DFT results

Crystal  Space group  System  Functional  Remark  Result
a free-standing (001) film of 3 cation layers cut from rutile (P42/mnm) SnO2  -  bare  HSE06 on r2SCAN+rVV10 geometries  not checked against measurements  surface energy σ (mean of both faces) 2.21 J/m2; energy difference ΔE relative to the bulk tetragonal rutile (P42/mnm) phase 2072.2 meV per cation; vacuum-level difference ΔE_vac between the two sides (absolute value) 0.00 eV
NbAl3  I4/mmm  O trapped at a vacancy of Al, the lowest of the inequivalent Al sites, O next to 4 Al and 1 Nb, including the vacancy's formation, O taken from H2O with release of H2, removed Al referred to the pure element  r2SCAN+rVV10 on rescaled r2SCAN geometries  not checked against measurements  energy of solution ΔE_sol (ZPE not included) 2.71 eV; energy of solution corrected for zero-point vibrations using r2SCAN frequencies 2.48 eV
Si-O bond breaking by HCl(aq) in SiO2 modeled as a SiF3-OSi(OH)3 cluster  -  reactants plus 3 explicit H2O, preformed etchant complex conc. 1 M, associative mechanism  ωB97M-V/C-PCM//B3LYP-D4  this method missed its lab check; the change with temperature is unreliable  decadic logarithm of the Eyring–Polanyi rate per bond in s⁻¹ at 80 °C with the pre-formed etchant complex at 1 mol dm⁻³ -0.3
single gas-phase pair of neutral Sc and W atoms  -  lowest-lying state found, unrestricted orbitals  scalar-relativistic LDA  unlike r2SCAN's  net unpaired electron count at an internuclear distance of 1.6 Å 3
Si  -  Fe–H defect pair (Fe(i)–H(i)), charge 0, spin 3/2, about Cs symmetry, nucleus: Si with 4 Si at 2.36 to 2.39 Å and 1 Fe at 2.88 Å, 2.88 Å from the atom with the most spin, mean of 2 alike  PBEsol on HSE06 geometries  the isotropic part lacks core polarization  Si-29 contact hyperfine constant -9.54 MHz; ²⁹Si anisotropic hyperfine parameter b (with A∥ = a + 2b) -0.74 MHz
the Σ51 (117)[1-10] symmetric tilt grain boundary in fluorite CoSi2  -  -  DFT (r2SCAN)  not checked against measurements; may include another fault beside the boundary; a lower structure may exist; may depend on the cell's size  work of separation into two free surfaces 3.58 J/m2
4H-SiC  -  vanadium dopant on a Si site, 4H, site Si_k, q = -1, 2S = 2, n_def = 1 × 10²⁰ cm⁻³, no phonon-carrier scattering  PBEsol (partly with r2SCAN force constants) + T-matrix and Boltzmann transport  the same calculation in r2SCAN missed its lab check on dopants that give free carriers; the defect's scattering is probably a little low; leaves out scattering by the defect's spin or reorientation; from a small supercell, whose images affect the defect strongly; sensitive to a small gap between the defect's levels  ⟨τ_ph-def⁻¹⟩ at 2 THz 0.32 ns⁻¹; ⟨τ_ph-def⁻¹⟩ at 3 THz 2.6 ns⁻¹; ⟨τ_ph-def⁻¹⟩ at 4 THz 54 ns⁻¹; ⟨τ_ph-def⁻¹⟩ at 6 THz 210 ns⁻¹; ⟨τ_ph-def⁻¹⟩ at 8 THz 89 ns⁻¹; ⟨τ_ph-def⁻¹⟩ at 12 THz 73 ns⁻¹
hydrogenation of iPr-amd by H2O2 to HiPr-amd and OOH on copper (111) (all species adsorbed)  -  HiPr-amd: N,N'-diisopropylacetamidine, iPr-amd: N,N'-diisopropylacetamidinate  r2SCAN+rVV10//rev-vdW-DF2  the same calculation in rev-vdW-DF2 missed its lab check  activation energy E_a (reference: reactants adsorbed separately) 0.05 eV
Cl-covered CoAl(110) surface with Al/Co termination (atomic Cl adlayer)  -  0.91 nm² surface supercell  rev-vdW-DF2  the surface itself rearranges; at best metastable in rev-vdW-DF2; lies above a mixture of thinner and denser layers in rev-vdW-DF2  WF at 12.1 per nm² 6.01 eV; Δq_Bader per adsorbate (mean, negative for electron gain) at 12.1 nm⁻² -0.70 e
the reaction AlF* → Al* + F* on Rh(211)  -  -  r2SCAN+rVV10//rev-vdW-DF2  this method puts whole depositions too far uphill; the slab's lower magnetic state isn't used  reaction energy for separately adsorbed reactants and products 1.23 eV
free-standing ZrO2 slab (parent phase: monoclinic P21/c, orientation: (111), cation layers: 5)  -  under +1.5% biaxial strain, clean surfaces  r2SCAN+rVV10  not checked against measurements  surface energy σ (mean of both faces, relative to the equally strained crystal) 1.61 J/m2; ΔE vs. unstrained bulk m-phase (P21/c) 525.9 meV per cation; E_bulk(parent crystal, same strain) − E_bulk(monoclinic P21/c, unstrained) 14.7 meV per cation; vacuum-level difference ΔE_vac between the two sides (absolute value) 0.00 eV
otherwise H-covered Si(110)  -  reaction I* + H* → HI(g) (recombinative desorption) at two top atoms that surface each other across a trough (Si-I and Ge-H), 1.25 nm² cell  r2SCAN+rVV10  not checked against measurements  ΔE to the non-interacting products (reaction energy) 2.89 eV
carbon at the coincidence-lattice interface of rhodium (111) with the tantalum-terminated (0001) face of WC-type TaN  -  areal solute density 1/1.00 nm⁻², commensurate 16:13 surface cells, θ = 13.9°, ε(TaN) = 1.5%, 1.5%  RPBE  the same calculation in r2SCAN missed its lab check; an idealized interface, with no sites tried inside the TaN; the conductor would break within itself first  free-surface minus interface segregation energy per solute atom (Rice-Wang, negative = embrittling), with the solute on the Rh fracture surface 0.02 eV
clean GaSb(110)  -  reaction Te (adatom) + Sb (top layer) → Te (top layer) + Sb (adatom) (an adatom's exchange into the top layer), 1.58 nm² cell  r2SCAN+rVV10  not checked against measurements; a spin crossing wasn't calculated; a structure isn't fully relaxed; its electronic state is in doubt  activation energy referenced to an intermediate 0.84 eV; reverse activation energy from an intermediate 0.96 eV
one Ag atom adsorbed on 6% biaxially tensile-strained free-standing pristine monolayer h-BN  -  at its adsorption site  r2SCAN+rVV10  -  Bader effective charge of Ag, positive for electron loss 0.01 e; Ag magnetic moment (Hirshfeld) 0.82 μ_B; total spin magnetic moment 1 μ_B; shortest Ag–B interatomic distance 2.56 Å
F-terminated β-Ga2O3(010) (11.6 F/nm²)  -  reaction Ga* + 3 F* + iPrOH(g) → Ga vacancy + GaF2(OiPr)(g) + HF(g) at a top Ga atom (originally bonded to 3 F and 2 O), surface unit cell of 1.37 nm²  HSE06-D3(BJ)//r2SCAN+rVV10  r2SCAN+rVV10 missed its lab check on which materials etch; the surface is metastable, as it has a lower form  ΔE_overall per atom removed 4.48 eV
anatase TiO2(001) with a terminal hydroxyl coverage of 4.7 OH/nm²  -  reaction (O)2TiCl2* + H2O → (O)2TiCl(OH)* + HCl (co-reactant's ligand exchange; following O-H* + TiCl4 → O-TiCl3* + HCl and then O-H* + O-TiCl3* → (O)2TiCl2* + HCl; the grafted Ti is bonded to two O of the surface), surface cell area 1.28 nm²  r2SCAN+rVV10  -  transition-state interatomic distance of the H–Cl bond made in the reaction 1.71 Å; transition-state interatomic distance of the Ti–O bond made in the reaction 1.93 Å; R(O-H) in the transition-state geometry, bond broken 1.09 Å; R(Ti-Cl) in the transition-state geometry, bond broken 3.55 Å; lower-bound estimate of the transition structure's imaginary frequency 55 cm^-1
gas-phase reaction ZrI3 → ZrI2 + I  -  -  r2SCAN+rVV10//PBE0-D3(BJ)  not checked against measurements; a ground state's spin is unsure  enthalpy change for the reaction at 298 K 360.3 kJ mol⁻¹
Ru(0001) slab with H adatoms in threefold fcc sites at full monolayer coverage  -  reacted O3 (split into H2O2 (with H2 from the slab, on Ru) and O (on Ru)), adsorbed at a surface density of 0.99 × 10¹⁴ per cm²  r2SCAN on r2SCAN+rVV10 geometries  other products may be lower  WF after adsorption 5.26 eV
one Ir atom on free-standing monolayer 1H-MoTe2 with one Te vacancy in the upper face  -  where it lands from above, in a periodic sheet of 62 atoms  r2SCAN+rVV10  -  highest occupied molecular orbital (HOMO) energy with respect to the vacuum on the atom's side of the sheet -4.85 eV; lowest unoccupied level relative to vacuum on the atom side -4.32 eV
loss of PF3 from Rh(CO)(PF3) to give Rh(CO) in the gas phase  -  -  r2SCAN-D4//ωB97X-D3(BJ)  not checked against measurements  bond dissociation energy at 0 K 1.83 eV
aqueous conversion of [VF3(OH)(H2O)2] (distorted octahedral, doublet) to [VF3(OH)(H2O)] (trigonal bipyramidal, doublet)  -  balanced with H2O(l)  LC-ωPBE-D3(BJ)/SMD//B3LYP-D4 with no outer waters  not checked against measurements  ΔG° at 25 °C 7.9 kJ mol⁻¹
a-InGaZnO4 obtained at a quenching rate of 270 K ps⁻¹  -  O atom (bonded to 1 In, 1 Ga and 2 Zn; 2.74 Å from the defect) at interstitial H (charge +1; as a hydroxyl; nearest metals In at 2.4 Å, In at 2.6 Å, Zn at 2.8 Å, Zn at 2.8 Å and Ga at 2.8 Å)  HSE06 on r2SCAN geometries  such values missed their lab check; a learned potential made the glass  oxygen-17 quadrupolar coupling C_Q -2.51 MHz
amorphous Al2O3 with 7.2×10¹⁴ OH/cm²  -  reaction [C5H7O2]* + Mo(NtBu)2(NMe2)2 → NMe2* + [C5H7O2]Mo(NtBu)2(NMe2)* (Mo(NtBu)2(NMe2)2 = bis(tert-butylimido)bis(dimethylamido)molybdenum) at a full inhibitor layer of acetylacetone (enol) (bound by Hacac + OH* → C5H7O2* + H2O; 3.6 per nm²), less one molecule per cell,, 1.11 nm² surface unit cell  r2SCAN+rVV10  not checked against measurements; a lower path may exist; one patch of a glass that a learned potential made; the slab has a lower form  apparent activation energy relative to the separated reactants 1.64 eV
monoclinic-phase HfO2(-111) without adsorbates  -  one impact of a neutral 5 eV O atom, normal incidence, impact parameters 0.80 Å to O (1.2 Å deep) and 1.59 Å to Hf (1.2 Å deep), slab at 0 K, depth measured from the topmost host atom, positive inward  r2SCAN molecular dynamics  one trajectory, not a mean  r(projectile–nearest atom) at t = 1.2 fs 3.44 Å; r(projectile–nearest atom) at t = 9.2 fs 3.00 Å; r(projectile–nearest atom) at t = 17.1 fs 2.60 Å; r(projectile–nearest atom) at t = 24.8 fs 2.02 Å; r(projectile–nearest atom) at t = 32.8 fs 1.53 Å; r(projectile–nearest atom) at t = 40.7 fs 1.22 Å
the gas-phase dissociation TaCl3(OEt) → TaCl2(OEt) + Cl  -  -  r2SCAN-D4//ωB97X-D3(BJ)  not checked against measurements  bond dissociation energy at 0 K 4.43 eV
polar o-phase (Pca21) Hf0.5Zr0.5O2 containing uncompensated O vacancies at a site concentration of 1.56%  -  (111) thin film under 0% epitaxial strain, equal biaxial, one Hf16Zr16O63 SQS supercell, single-domain, Cartesian 1 along the longest lattice vector of the polar cell, 3 along +P with fluorite as the zero of polarization  DFT (LDA)  not checked against measurements  effective d33 of a film clamped by its substrate, along the film normal -2.06 pm/V
an extra Bi atom in amorphous WN  -  relaxed from the largest voids, mean over sites  DFT (r2SCAN)  a learned potential made the glass  Bader partial charge of bismuth at the transition state of the lowest-activation-energy hop 0.51 e; Bader volume of Bi at the saddle point of the lowest-barrier hop 22.9 Å3; magnetic moment of Bi at the easiest hop's saddle 0.0 μ_B; nearest-neighbor distance of Bi at the saddle point of the lowest-barrier hop 2.45 Å
Al(N(CH3)2)Cl(ads) on NiAl(110) (Al/Ni-terminated)  -  -  optB88-vdW//rev-vdW-DF2  the same calculation in rev-vdW-DF2 missed its lab check  E_form (ref. Al(s), CH4(g), NH3(g), HCl(g), H2(g)) -1.62 eV
bare W(110) surface  -  surface W atom (bonded to 10 W, and to Cl of the adsorbate; level with the adsorbate-free surface's top heavy atom; one of 3 alike) beside intact adsorbed SiHCl3, adsorbed at a surface density of 0.88 × 10¹⁴ per cm²  RPBE ΔSCF on r2SCAN+rVV10 geometries  its lab check passed, but had no case like this; at best metastable, as a reacted form is lower  W 4f7/2 binding energy (referenced to the Fermi level, calibrated to one measured line) 31.22 eV; W 4f7/2 core-level shift with respect to the substrate line -0.17 eV
5-layer stack of WS2 in AbA BcB CbC AcA CaC stacking  -  stacking listed bottom to top, anions in uppercase  DFT (LDA)  not checked against measurements  V_2 − V_1 (mean electrostatic potential at each layer's atoms, layers numbered from the bottom) -67.0 mV; V_3 − V_2 (mean electrostatic potential at each layer's atoms, layers numbered from the bottom) -0.1 mV; V_4 − V_3 (mean electrostatic potential at each layer's atoms, layers numbered from the bottom) 78.1 mV; V_5 − V_4 (mean electrostatic potential at each layer's atoms, layers numbered from the bottom) -12.2 mV
the gas-phase reaction HfCpCl3 + Si(CH3)(OSiH3)3 → Hf(CH3)Cl3 + Si(OSiH3)3(cyclo[CHCHCHCHCH])  -  second reactant: a molecular model of a methyl; surface modeled: a low-k organosilicate  ωB97M-V//ωB97X-D3(BJ)  not checked against measurements  molar reaction enthalpy Δ_rH at T = 298 K 182.3 kJ mol⁻¹; Gibbs free energy change for the reaction at 100 °C and 1 bar 179.1 kJ mol⁻¹; Gibbs free energy change for the reaction at 200 °C and 1 bar 178.3 kJ mol⁻¹; Gibbs free energy change for the reaction at 300 °C and 1 bar 177.4 kJ mol⁻¹; Gibbs free energy change for the reaction at 400 °C and 1 bar 176.5 kJ mol⁻¹